With ωB97M-V//ωB97X-D3(BJ), we obtain for the reactant complex of the gas-phase oxidative addition WCp2 + SiH2Cl2 → WH(SiHCl2)Cp2 (total spin 1) (remark: not checked against measurements; strong spin-orbit coupling is left out) a ΔH_298 with respect to the isolated reactants of -13.8 kJ/mol. Calculations on the reaction CH2C* + O* → CHC* + OH* on Ru(10-15) with optB88-vdW//rev-vdW-DF2 (remark: not checked against measurements) yield a surface reaction energy ΔE, each adsorbate in its own cell of -0.10 eV. With transition-state theory on HSE06-D3(BJ)//r2SCAN+rVV10, we obtain for the reaction C4H9S* + H* → BuSH at a full inhibitor layer of butanethiol (bound by BuSH + OH* → C4H9S* + H2O; 2.7 per nm²) on OH-terminated amorphous TiO2 (4.1 OH nm⁻²) (simulation cell cross-section 1.46 nm²) (remark: r2SCAN+rVV10 missed its lab check on layers' densities and losses; a higher saddle may lie on the way; one patch of a glass that a learned potential made; the reference surface relaxed to a lower form) an Arrhenius E_a of the forward reaction at 250 °C of 0.82 eV, a log10(k_f/s⁻¹) at 250 °C of 4.8 and a log10(k_−1/s⁻¹) for the reverse step at 250 °C of 1.7. With HSE06, we obtain for the F-F pair (F(i)–F(C)) in 4H-CSi (P6_3mc, No. 186) (4H polytype, charge +1, spin 1/2, on the quasi-cubic site of C, about C1 symmetry, nucleus: C with 4 Si at 1.88 to 1.89 Å, 6.52 Å from the atom with the most spin) (remark: probably depends on the cell's size) an A_iso(¹³C) of 17.3 MHz, an anisotropic ¹³C HFC A_aniso (A∥ = A_iso + 2A_aniso) of 0.76 MHz, a N↑ − N↓ in the atom's Voronoi cell of 0.010 electrons, a s-projected spin magnetization within the atom's PAW sphere of 0.002 electrons and a l = 1 component of the spin population in the atom's PAW sphere of 0.004 electrons.